DFT results

- TaInTlKSe₄ (I222, #23): r2SCAN cell parameter a 7.846 angstrom, b 7.964 angstrom, c-axis length 8.055 angstrom, calculated density 5.642 g/cc, average nearest-neighbor distance 2.721 angstrom
- V₃Zr₃C₅N (P4/mmm, #123): HSE06 (remark: doubtful) E_form -0.70 eV atom⁻¹
- Ni₂HfSi₂ (I4/mmm, #139): optB86b-vdW cell volume per atom 13.5 A^3/atom
- VMnIrNi (Pmmm), -1% uniaxial strain along [100]: r2SCAN+rVV10 (remark: doubtful) calculated VBM–CBM gap 0.00 eV
- Sr2CdSe2F2 (P-4m2): DD-r2SCANH calculated direct gap Eg,dir 3.833 eV
- In₂CdSiO₆ (R3, #146): PBEsol calculated direct gap Eg,dir 1.606 eV
- GaPtMo₆ (Pm3̄, #200): PET-OMat-S (machine-learned potential) shear modulus (VRH average) 83.44 GPa, isotropic Young's modulus in the Voigt–Reuss–Hill (VRH) scheme 222.5 GPa, C11 374.8 GPa, C12 145.7 GPa, C44 67.35 GPa, Poisson's ratio from the Hill-averaged bulk and shear moduli 0.333
- WVGe (P6̄2m, #189): PET-OMAD-S (machine-learned potential) C44 76.32 GPa, Poisson's ratio from the Hill-averaged bulk and shear moduli 0.347, polycrystalline longitudinal elastic wave velocity vl 5.171 km s⁻¹, polycrystalline transverse sound velocity 2.504 km s⁻¹, θD^el 343.4 K
- AuBa₂O₂I (R3̄m, #166): PBEsol static dielectric constant 9.1
- AuIrSr₂C (P4/mmm, #123): MACE-MPA-0 (machine-learned potential) C44 9.87 GPa, Poisson's ratio from the Hill-averaged bulk and shear moduli 0.311, polycrystalline longitudinal elastic wave velocity vl 3.488 km s⁻¹, polycrystalline transverse sound velocity 1.826 km s⁻¹, θD^el 211.2 K
- AlInZr₂ (P4/mmm, #123), +0.5% equibiaxial strain in (100): SCAN N(E) within ~0.2 eV of EF 0.611 states/eV per atom, avg. Fermi velocity vF 4.374 10⁵ m/s, energy relative to the unstrained structure 0.700 meV per atom, mean in-plane normal stress in the tension-positive convention 1.070 GPa
- InGeSbI₆ (P312, #149): r2SCAN calculated density 4.593 g/cc, average nearest-neighbor distance 3.065 angstrom, cell parameter a 7.671 angstrom, c-axis length 7.595 angstrom, average distance from the In site to its 6 nearest neighbors 3.426 angstrom
- β-Ga₂O₃, +1% equibiaxial strain in (001): PBEsol lowest zone-centre optic mode frequency (negative when imaginary) 106.0 cm-1, average high-frequency dielectric constant 4.208, polarization-averaged long-wavelength refractive index 2.051; vs experiment: unstrained Ga2O3 (β, C2/m): electronic permittivity = 3.6, refractive index = 1.95 (at 800 nm, approximate, anisotropy very small)
- CdPb₃S₂Se₂ (R3m, #160), sheared by +1.2% between the [112̄0] and [11̄00] axes: PBEsol (remark: without LO-TO splitting) highest Γ-point phonon frequency 229 cm-1
- BeTe (P4₂/mnm, #136): HSE06 lowest zone-centre optic mode frequency (negative when imaginary) 28.18 cm-1
- Tl₃TeBr (C2/m, #12), +3% equibiaxial strain in (100): GW (G₀W₀@HSE06) calculated VBM–CBM gap 1.05 eV
- InIr₄Y (F4̄3m, #216): PBEsol E_form -0.36 eV atom⁻¹
- RuZr₂ (I4/mmm, #139): optB88-vdW (remark: doubtful: it includes the strain energy of another functional's geometry) E_form -0.44 eV atom⁻¹
- RbLaO2 (R-3m): PET-OMAD-S (machine-learned potential) incompressibility 89 GPa
- In₃AgNi₂ (Cmmm, #65): MACE-MPA-0 (machine-learned potential) cell volume per atom 19.4 A^3/atom
- Ta₂Fe₂TeSe₅ (Pm, #6): rVV10 (remark: not the ground state) incompressibility 36 GPa
- LaRhP (P-6m2): r2SCAN E_form -1.36 eV atom⁻¹
- ZnGa2SiP4 (I-42m): WC cell volume per atom 19.7 A^3/atom
- AlV3O6 (R3): PBEsol+SOC (remark: not the ground state) N(E) within ~0.2 eV of EF 0.713 states/eV per atom, highest spin magnetic moment among all atomic sites 1.881 Bohr magnetons, maximum absolute site-resolved orbital moment m_orb 0.049 Bohr magnetons
- TiSiO₄ (I4̄m2, #119): r2SCAN (remark: doubtful) conduction-band effective mass 3.84 m0
- CdRu₂Hf (P4/mmm, #123): LDA N(E) within ~0.2 eV of EF 1.215 states/eV per atom, avg. Fermi velocity vF 2.700 10⁵ m/s, highest spin magnetic moment among all atomic sites 0.000 Bohr magnetons
- B19 VPt (Pmma), -1.6% uniaxial strain along [010]: PBEsol N(E) within ~0.2 eV of EF 0.953 states/eV per atom, avg. Fermi velocity vF 3.250 10⁵ m/s, energy relative to the unstrained structure 6.024 meV per atom, longitudinal stress in uniaxial tension (+) or compression (−) -8.829 GPa
- CrCdAlF6 (P312), on the lattice of CrCdInF6: PBEsol lowest zone-centre optic mode frequency (negative when imaginary) -103.2 cm-1
- In₂Se (C2/m, #12): HSE06 calculated VBM–CBM gap 0.00 eV
- NaSrIrH6 (P3m1): PET-MAD-S 1.6 (machine-learned potential) C44 8.49 GPa, Poisson's ratio from the Hill-averaged bulk and shear moduli 0.274, polycrystalline longitudinal elastic wave velocity vl 3.171 km s⁻¹, polycrystalline transverse sound velocity 1.768 km s⁻¹, θD^el 260.3 K
- GaInMnTe₄ (I4̄, #82), using the MgInGaTe₄ cell parameters: LDA magnetic moment 0.71 μB per atom
- Hf₂SnSiO₈ (Cmmm, #65), using the SnGe₂SiO₈ cell parameters: GW (G₀W₀@r2SCAN) calculated VBM–CBM gap 4.66 eV